First-principles data

We ran HSE06-D3(BJ)//r²SCAN+rVV10 with a CCSD(T) cluster correction on the etch step (*O)3TiF + HF(g) + H2O(g) → (*O)2TiF2···*OH + H2O(g) (HF adding across the Ti-O back bond, with H2O as the proton's relay; Ti in place of the reacting Si atom) on α-cristobalite SiO2(101) at a single-silanol coverage of 4.9 groups/nm² (periodic slab with a lateral area of 1.63 nm²) (remark: not checked against measurements; a better way to the gas may need less) and found that its desorption energy E_des of the volatile product is 0.74 eV.
When the reaction O-H* + Zr(NMe2)4 → O-Zr(NMe2)3* + HNMe2 (first ligand exchange) on hydroxylated (001) surface of monoclinic ZrO2, bearing 7.5 bridging OH groups per square nanometre (1.07 nm² slab cell) is calculated with RPBE//r²SCAN+rVV10 (remark: not checked against measurements; includes a rearrangement after desorption; other bonds change too), the desorption energy of the gas-phase product is -0.47 eV.
We ran RPBE//r²SCAN+rVV10 on the etch step *Ga + *NH2 + HF(g) → *Ga-F + NH3(g) (HF turning NH2 into NH3; once the site has reacted with 1 HF) on (10-10) surface of GaN with one OH bonded to each outermost gallium atom and one H to each outermost nitrogen atom (periodic slab with a lateral area of 0.99 nm²) (remark: not checked against measurements; a better way to the gas may need less) and found that its desorption energy E_des of the volatile product is -0.44 eV.
We ran r²SCAN+rVV10 on the reaction H* + H* → H2(g) (recombinative desorption) at two neighbouring atoms of a step's edge (Si-H and Ge-H) on hydrogen-terminated Si(001)-2×1 surface with SB steps in the non-rebonded configuration (4.73 nm² slab cell) (remark: not checked against measurements; a state with two lone dangling bonds may have a lower, spin-polarized form; includes a rearrangement after desorption; its electronic state is in doubt) and found that its desorption energy of the gas-phase product is -0.19 eV.
When the reaction GeH2* → Ge* + H2(g) (elimination from an adsorbed fragment; the group's H leaves with one of its own H atoms) bridging neighbouring atoms of two dimers in one row (Ge and Ge) on otherwise clean Ge(001)-2×1 (2.56 nm² cell) is calculated with rev-vdW-DF2//r²SCAN+rVV10 (remark: not checked against measurements; includes a rearrangement after desorption; other bonds change too; the surface rearranged as it relaxed), the desorption energy of the gas-phase product is -0.65 eV.
When the etch step *Ir + *O → IrO(g) (the Ir is an adatom, and takes O from the terrace) on Ir(111) + 1.0 O nm⁻² (terrace) (lateral cell area of 1.02 nm²) is calculated with rev-vdW-DF2//r²SCAN+rVV10 (remark: not checked against measurements; the open-shell product is less sure), the desorption energy of the volatile product is 4.85 eV and the energy to desorb the gaseous product from its lowest-energy adsorbed form found is 5.99 eV.
When the etch step *MoBr + *Br → MoBr2(g) (the Mo is an adatom, and takes Br from the terrace) on Mo(110) + 0.9 Br nm⁻² (terrace) (lateral cell area of 1.12 nm²) is calculated with RPBE//r²SCAN+rVV10 (remark: not checked against measurements; the open-shell product is less sure), the energy to desorb the gaseous product from its lowest-energy adsorbed form found is 4.42 eV.
We ran r²SCAN+rVV10 on the reaction O-H* + ZrCp(NMe2)3 → O-Zr(C5H5)(NMe2)2* + HNMe2 (first ligand exchange) on hydroxylated (001) surface of monoclinic HfO2, bearing 7.6 bridging OH groups per square nanometre (1.06 nm² slab cell) (remark: not checked against measurements; includes a rearrangement after desorption) and found that its desorption energy of the gas-phase product is -0.28 eV.
When the etch step (*Si)GeBr3 + Br(g) → *Si• + GeBr4(g) (Br• breaking the last Ge-Si back bond, from the Ge side) on Si(111), with one H on each top Si atom (1.15 nm² cell) is calculated with HSE06-D3(BJ)//r²SCAN+rVV10 (remark: not checked against measurements), the desorption energy of the volatile product is 0.62 eV.
We ran RPBE//r²SCAN+rVV10 on the etch step *NbF3 + *F → NbF4(g) (the Nb is an adatom, and takes F from the terrace) on Nb(110) + 3.3 F nm⁻² (terrace) (lateral cell area of 1.23 nm²) (remark: not checked against measurements; the open-shell product is less sure; the product is barely a minimum) and found that its desorption energy of the volatile product is 1.47 eV.
We ran RPBE//r²SCAN+rVV10 on the reaction H* + H* → H2(g) (recombinative desorption) at neighbouring atoms of two dimers in one row (Si-H and Si-H) on otherwise uncovered Si(001)-2×1 surface, one P atom buried just below the reacting site (2.36 nm² slab cell) (remark: not checked against measurements; a bare dimer is flat rather than buckled in some state; includes a rearrangement after desorption) and found that its desorption energy of the gas-phase product is -0.60 eV.
We ran ωB97M-V//r²SCAN+rVV10 on the ligand transfer F* + SiHCl(CH3)2 → Cl* + SiHF(CH3)2, which hands Cl to a top La atom (originally bonded to 9 F) on LaF3(0001) (1.33 nm² cell) (remark: not checked against measurements; includes a rearrangement after desorption) and found that its desorption energy of the volatile product is -0.24 eV.